Calculated properties

With r²SCAN, we obtain for hexagonal Ti2V2Mo5C9 (P-6m2) a formation energy of -0.43 eV per atom.